Calculated properties

When C₂₈H₂₈N₄O₂S₂ in P1̄, #2 is calculated with r²SCAN+rVV10, the electron DOS effective mass is 14 mₑ, the CB effective density of states at 300 K is 1.3e+21 cm⁻³, the energy offset of the second conduction band from the first is 1.09 eV, the effective mass of holes is 13 mₑ, the density-of-states mass m_d* for holes is 8.6 mₑ and the N_v at 300 K is 6.3e+20 cm⁻³.

We ran r2SCAN meta-GGA on Dy₆CoTe₂ in P6̄2m, #189 and found that its T_C without 4f moments is 84 K, its mean-field ordering temperature excluding 4f moments is 143 K, its Weiss constant θ without 4f-electron moments is 143 K and its magnon bandwidth is 61 meV.